Computed values

At the B2GP-PLYP-D3(BJ)//ωB97X-D3(BJ) level, the gas-phase dissociative electron attachment e⁻ + WF6(PMe3) → WF6⁻ + PMe3 (remark: not checked against measurements) shows a thermodynamic threshold energy at 0 K of -2.31 eV.
At the B2GP-PLYP-D3(BJ)//ωB97X-D3(BJ) level, the gas-phase dissociative electron attachment e⁻ + nPrSH → CH3CH2CHSH⁻ + H (parent molecule: 1-propanethiol) (remark: not checked against measurements) shows a thermodynamic threshold energy at 0 K of 3.35 eV.
At the B2GP-PLYP-D3(BJ)//ωB97X-D3(BJ) level, the gas-phase dissociative electron attachment e⁻ + Ti(SiH3)(OMe)3 → Ti(OMe)3 + SiH3⁻ (remark: not checked against measurements) shows a thermodynamic threshold energy at 0 K of 0.94 eV.
At the PBE0-D3(BJ)//ωB97X-D3(BJ) level, the gas-phase dissociative electron attachment e⁻ + SnH3(OMe) → SnH3⁻ + OCH3 (remark: not checked against measurements) shows a thermodynamic threshold energy at 0 K of 1.23 eV.
According to r²SCAN-D4//ωB97X-D3(BJ), the gas-phase dissociative ionization e⁻ + Te(iPr)Cl → TeCl + iPr⁺ + 2 e⁻ (remark: not checked against measurements) has a thermodynamic threshold energy at 0 K of 9.30 eV.
According to ωB97M-V//ωB97X-D3(BJ), the gas-phase electron-impact dissociative ionization GaH(AsH3) + e⁻ → H⁺ + Ga(AsH3) + 2e⁻ (remark: not checked against measurements) has a thermodynamic threshold energy at 0 K of 16.31 eV.
At the ωB97M-V//ωB97X-D3(BJ) level, the gas-phase dissociative electron attachment e⁻ + BHEt2 → BHEt + C2H5⁻ (remark: not checked against measurements) shows a thermodynamic threshold energy at 0 K of 4.59 eV.
At the B2GP-PLYP-D3(BJ)//ωB97X-D3(BJ) level, dissociative electron ionisation of isolated AlCl2(NCO) (products: AlCl2, NCO⁺, 2 e⁻) (remark: not checked against measurements) shows a thermodynamic threshold energy at 0 K of 16.98 eV.